DFT results

## Ta(110) clean surface, reaction Co(C5H5)(CO)* → Co(C5H5)* + CO* (further dissociation; following CoCp(CO)2 → Co(C5H5)(CO)* + CO*; the grafted Co is bonded to four Ta of the surface), 1.23 nm² surface cell
r²SCAN+rVV10 results
remark: a structure isn't fully relaxed; the saddle may be that of another motion
QTAIM (Bader) charge of the reacting Co atom at the transition state: -0.27 e
QTAIM (Bader) charge of the reacting C atom at the transition state: -0.41 e